DFT results

- hafnon (HfSiO4), (110)-oriented surface, d_slab = 4.7 Å: HSE06@PBE CBM depth below vacuum 3.3 eV
- AgLiS (#63), (100)-oriented surface, d_slab = 9.0 Å: PBE CBM depth below vacuum 2.9 eV
- rutile GeO2 (P42/mnm), (100) surface, 4.4 Å film: HSE06@PBE CBM depth below vacuum 5.6 eV
- WSSe (#160), two-dimensional (2D) nanosheet, layer number N = 1: PBE+rVV10L (remark: doubtful) CBM depth below vacuum 3.3 eV
- CdSbSe3 (#12), two-dimensional (2D) nanosheet, thickness of 2 layers: PBE+D4 (remark: doubtful: the cells may differ in a second way, such as a distortion that only some of them made, so their differences needn't come from the stated change) CBM depth below vacuum 5.5 eV
- wurtzite CdSe, (10-10)-oriented surface, d_slab = 7.5 Å: PBE+D4 CBM depth below vacuum 4.3 eV; vs measured: CdSe (wurtzite, P63mc): electron affinity 4.95 eV (300 K)
- Ga2NAs (#156), (11-20)-oriented surface, d_slab = 7.1 Å: r²SCAN+D4 CBM depth below vacuum 4.3 eV
- delafossite CuInO2 (R-3m), (11-20) surface, 6.7 Å film: r2SCAN CBM depth below vacuum 4.1 eV
- BiSbSeTe2, neutral Sb_Bi (next to 3 Se and 3 Te) in a sheet, supercell of 20 atoms: SCAN (remark: doubtful) CBM depth below vacuum 5.0 eV
- alpha-cristobalite SiO2, (001)-oriented surface, d_slab = 5.2 Å: HSE06@PBE CBM depth below vacuum 3.9 eV; vs measured: SiO2 (amorphous): electron affinity 0.9 eV (300 K, approximate)
- 3C-SiC (#216), (110)-oriented surface, H-terminated 13.9 Å slab: HSE06@PBE CBM depth below vacuum 3.1 eV
- ordered InSe0.5S0.5 (#160), two-dimensional (2D) nanosheet, layer number N = 1: r²SCAN+D3(BJ) (remark: doubtful) CBM depth below vacuum 4.4 eV
- ordered W0.5Mo0.5O3 (#6), two-dimensional (2D) nanosheet, thickness of 2 layers: LDA (remark: doubtful) CBM depth below vacuum 8.5 eV
- SnGeSi4 (#44), (010)-oriented surface, H-terminated 6.0 Å slab: HSE06@PBE CBM depth below vacuum 3.2 eV
- In5AlTe6, two-dimensional (2D) nanosheet: AM05 (remark: doubtful) CBM depth below vacuum 3.6 eV
- tetragonal PbO, two-dimensional (2D) nanosheet, thickness of 3 layers: HSE06@PBE CBM depth below vacuum 2.4 eV
- In2GaP3 (#156), (11-20)-oriented surface, d_slab = 6.1 Å: optB88-vdW CBM depth below vacuum 4.7 eV
- KAgSb2S4 (#5), (100)-oriented surface, d_slab = 10.2 Å: PBE+D4 CBM depth below vacuum 3.6 eV
- GeBi2Te4 (R3m), sheet, 1 layer: rev-vdW-DF2 (remark: doubtful) CBM depth below vacuum 4.4 eV
- AlBAs2 (R3m), (11-20) surface, 9.2 Å film: PBE CBM depth below vacuum 4.5 eV
- ordered In0.5Ga0.5N (#156), (11-20)-oriented surface, d_slab = 5.0 Å: WC CBM depth below vacuum 4.6 eV
- GaAs (#166), (0001)-oriented surface, d_slab = 6.7 Å: PBEsol+D3 CBM depth below vacuum 4.0 eV; vs measured: GaAs (F-43m): electron affinity 4.07 eV (p-type)
- alpha-Sn (Fd-3m), (111) surface, 11.3 Å film, hydrogen-capped: PBEsol CBM depth below vacuum 4.5 eV
- AgCoO2 (#166), (11-20)-oriented surface, d_slab = 7.1 Å: r2SCAN CBM depth below vacuum 4.6 eV